DFT results

Ga4PAs2Sb (space group P3m1), C substituting for P, 1 in 4 / PBEsol / lattice constant a 3.968 Å / lattice constant c 13.29 Å / mean distance from the doped site to its 4 nearest neighbours 2.072 Å / change in volume per atom -3.471 %
K2AgBi (space group Cmcm), substitutional Ge impurity at the Bi site, 12.5% Ge-doped / PBE / lattice constant a 10.67 Å / lattice constant b 8.491 Å / lattice constant c 6.468 Å / mean distance from the doped site to its 2 nearest neighbours 2.579 Å / change in volume per atom -1.121 %
NbP2 (space group C2/m) / r2SCAN / lattice constant a 8.865 Å / lattice constant b 3.292 Å / lattice constant c 7.548 Å / density 5.342 g/cm³ / mean distance to the nearest neighbour 2.458 Å / β of the conventional cell 119.1 ° [measured: density 5.392 g/cm³ (X-ray)]
InAlN2 (space group P3m1), substitutional C impurity at the N site (next to 1 Al and 3 In), 25% C-doped / r2SCAN / lattice constant a 3.289 Å / lattice constant c 5.633 Å / mean distance from the doped site to its 4 nearest neighbours 2.127 Å / change in volume per atom 2.000 %
Ru2GeSi (space group P4/mmm), substitutional Ga impurity at the Ge site, on 1 of 8 sublattice sites / PBEsol / lattice constant a 2.949 Å / lattice constant c 5.933 Å / mean distance from the doped site to its 8 nearest neighbours 2.604 Å / change in volume per atom -0.090 %
IrCu6Al (space group R-3m) / LDA / lattice constant a 4.042 Å / lattice constant c 19.96 Å
NaLiHg (space group P-6m2), substitutional In impurity at the Li site, on 1 of 12 sublattice sites / PBE / lattice constant a 5.004 Å / lattice constant c 3.340 Å / mean distance from the doped site to its 3 nearest neighbours 2.996 Å / change in volume per atom 0.832 %
CdZnSSe (space group R3m) / PBEsol / lattice constant a 4.051 Å / lattice constant c 19.89 Å / density 5.088 g/cm³ / mean distance to the nearest neighbour 2.400 Å / shortest distance between two atoms 2.311 Å